Computed values

Within DFT-r2SCAN, La5PdSn2 (space group Pbam) is found to have a unscreened plasma energy of free electrons of 1.62 eV, a least unscreened plasma energy over polarisations of 1.16 eV, a lowest plasmon of 11.91 eV, a plasmonic quality −ε1/ε2 at 633 nm of 0.01, a sunlight absorbed by an opaque piece of 47 % and a daylight through a 10 nm film of 31 %. Within DFT-r2SCAN, Co₂IrPt₃ (space group Cmmm, no. 65) is found to have a resistivity times mean free path along worst axis of 11.4 ×10⁻¹⁶ Ω m² and a spin polarisation of current of 16 %. Li₂Mg₃PuO₆ (space group C2/m, no. 12) was studied in DFT-r2SCAN, where its electron mass (at 14° from the normal to the ab plane) equals 6.6 m_e, its electron mass (at 14° from a) equals 23 m_e and its electron mass (along b) equals 25 m_e. Within DFT-r2SCAN, SrGaCmO₄ (space group I4mm, no. 107) is found to have a formation energy of -2.89 eV/atom.